| compound | case | theory | net Bader charge on the adsorbate [e] | work function change on adsorption [eV] |
|---|---|---|---|---|
| Ru(EtCp)2 adsorbed on Ru(0001), with a quarter layer of O in hcp hollows (2×2) | coverage 0.99 per nm², intact | r2SCAN+rVV10 | 0.10 | -1.32 |